DFT results

| crystal | symmetry | method | remark | enthalpy of formation [eV/atom] |
|---|---|---|---|---|
| Y2Sc4In2PN | I4/mmm, No. 139 | r2SCAN+D3(BJ)-ATM | - | -1.08 |
| TlGaO2Cl2 | C2/c, No. 15 | rVV10 | - | -1.21 |
| BaSrZnWO6 | F-43m, No. 216 | PBEsol | - | -2.55 |
| Sr2Ca2Pb2P2BiSb | Cm, No. 8 | HSE06 | - | -0.73 |
| V2Ir3Ga | P4/mmm, No. 123 | MACE-MPA-0 (machine-learned potential) | - | -0.48 |
| LaInS2 | R-3m, No. 166 | SCAN | doubtful: it includes the strain energy of another functional's geometry | -1.47 |
| Mg3V2O8 | R-3m, No. 166 | PBEsol | - | -2.63 |
| V4GaPb | P4/mmm, No. 123 | PBEsol | - | 0.00 |
| AgPd3Al3 | Imm2, No. 44 | PBEsol | - | -0.63 |
| TiPdNi2Ge2 | P4mm, No. 99 | LDA | doubtful: it includes the strain energy of another functional's geometry | -0.51 |
| Cs2KRbAu4Se4 | Imm2, No. 44 | PET-MAD-S 1.6 (machine-learned potential) | - | -0.86 |
| Ta2CO | P4/mmm, No. 123 | HSE06 | - | -0.84 |
| Si2CGe | R3m, No. 160 | PET-OMAD-S (machine-learned potential) | - | 0.27 |
| Mg2WPt3 | P4/mmm, No. 123 | PBEsol | - | -0.60 |
| MgCd2Zn5Te8 | P3m1 | PBEsol | - | -0.43 |
| TaNb2 | Cmmm, No. 65 | PBEsol | - | 0.00 |